[transition-state theory on optB88-vdW//r2SCAN+rVV10] amorphous HfO₂ surface bearing 6.7 OH groups per nm², reaction Si3H8 → SiH(SiH3)2* + H*, 1.19 nm² supercell, gas pressure 10 Pa (remark: r2SCAN+rVV10 missed its lab check on sticking probabilities; one patch of a glass that a learned potential made; with estimated vibrations): lg(k/s⁻¹) for the reaction starting from the adsorbed state, 250 °C = 0.4
[transition-state theory on optB88-vdW//r2SCAN+rVV10] bare Cu(111), reaction HfCp2Me2 → HfC11H13* + CH3* (HfCp2Me2 = bis(cyclopentadienyl)dimethylhafnium) at a full inhibitor layer of aniline (bound by aniline → C6H6N* + ½ H2; 5.4 per nm²), less one molecule per cell,, 1.48 nm² cell, gas at 10 Pa (remark: not checked against measurements; a surface atom is drawn up, over an unknown barrier; from a constrained structure, not a true saddle; with estimated vibrations): lg(k/s⁻¹) for the reaction starting from the adsorbed state, 250 °C = -29.9
[transition-state theory on rev-vdW-DF2//r2SCAN+rVV10] clean TiN(100) surface, reaction [C2H6N]* + Ru(EtCp)(NC4H4) → EtCp* + [C2H6N]Ru(NC4H4) (Ru(EtCp)(NC4H4) = (ethylcyclopentadienyl)(pyrrolyl)ruthenium) at a full inhibitor layer of bis(dimethylamino)dimethylsilane (bound by SiMe2(NMe2)2 → SiC4H12N* + C2H6N*; 1.1 per nm²), 1.78 nm² supercell, gas pressure 10 Pa (remark: not checked against measurements; from a constrained structure, not a true saddle; its electronic state is in doubt; with estimated vibrations): lg(k/s⁻¹) for the reaction starting from the adsorbed state, 250 °C = -23.2
[transition-state theory on rev-vdW-DF2//r2SCAN+rVV10] bare (0001) face of ruthenium, reaction [C6H17N2Si]* + HfCp2Me2 → Me* + [C6H17N2Si]Hf(C5H5)2Me* (HfCp2Me2 = bis(cyclopentadienyl)dimethylhafnium) at a full inhibitor layer of bis(dimethylamino)dimethylsilane (bound by SiMe2(NMe2)2 → SiC6H17N2* + ½ H2; 1.9 per nm²), 1.57 nm² supercell, gas pressure 10 Pa (remark: not checked against measurements; an unconfirmed saddle; with estimated vibrations): lg(k/s⁻¹) for the reaction starting from the adsorbed state, 250 °C = -10.0
[transition-state theory on ωB97M-V//r2SCAN+rVV10] amorphous SiO2 with 4.1 OH per nm², reaction O-H* + Ru(tmm)(CO)3 → O-Ru(CO)3(tmm·H)* (Ru(tmm)(CO)3 = tricarbonyl(trimethylenemethane)ruthenium) at a full inhibitor layer of phenylphosphonic acid (bound by PhPO3H2 + OH* → PC6H6O3* + H2O; 3.4 per nm²), 1.45 nm² cell, gas at 10 Pa (remark: not checked against measurements; a surface atom is drawn up, over an unknown barrier; from a constrained structure, not a true saddle; one patch of a glass that a learned potential made; the slab has a lower form; with estimated vibrations): lg(k/s⁻¹) for the reaction starting from the adsorbed state, 250 °C = -32.2
[transition-state theory on optB88-vdW//r2SCAN+rVV10] bare (110) face of tungsten, reaction Ta(NMe2)5 → Ta(NMe2)4* + NMe2* (Ta(NMe2)5 = pentakis(dimethylamido)tantalum) at a full inhibitor layer of (dimethylamino)trimethylsilane (bound by SiMe3(NMe2) → SiC5H14N* + ½ H2; 2.0 per nm²), less one molecule per cell,, 1.48 nm² supercell, gas pressure 10 Pa (remark: not checked against measurements; its electronic state is in doubt; the top may be a constrained point on the way into the layer; with estimated vibrations): lg(k/s⁻¹) for the reaction starting from the adsorbed state, 250 °C = 0.4
[transition-state theory on rev-vdW-DF2//r2SCAN+rVV10] amorphous Al₂O₃ surface bearing 7.2 OH groups per nm², reaction O-[C4H11Si]* + MoO2Cl2 → O-MoOCl2(O[C4H11Si])* at a full inhibitor layer of butylsilane (bound by SiH3(nBu) + H* → SiC4H11* + H2; 2.7 per nm²), less one molecule per cell,, 1.11 nm² supercell, gas pressure 10 Pa (remark: not checked against measurements; an unconfirmed saddle; one patch of a glass that a learned potential made; the slab has a lower form; the top may be a constrained point on the way into the layer; with estimated vibrations): lg(k/s⁻¹) for the reaction starting from the adsorbed state, 400 °C = 7.7
[transition-state theory on ωB97M-V//r2SCAN+rVV10] amorphous Si3N4 with 4.3 NH2 and 4.3 NH per nm², reaction N-[C6H12BO2]* + HfCl4 → N-HfCl3* + [C6H12BO2]Cl at a full inhibitor layer of pinacolborane (bound by HBpin + H* → BC6H12O2* + H2; 1.7 per nm²), less one molecule per cell,, 1.16 nm² cell, gas at 10 Pa (remark: not checked against measurements; its edge-sharing tetrahedra may be unusually reactive; one patch of a glass that a learned potential made; the slab has a lower form; with estimated vibrations): lg(k/s⁻¹) for the reaction starting from the adsorbed state, 250 °C = -9.0